| compound | space group | case | method | average DOS within approximately ±0.4 eV of the Fermi level [states/eV per atom] |
|---|---|---|---|---|
| tetragonal Ga9Sc2Zr | P4/mmm | neutral V_Ga (site 4 of 4), periodic cell with 24 atoms | r2SCAN | 0.324 |
| tetragonal As2La2O2PdZn | P-4m2 | - | PBEsol | 0.387 |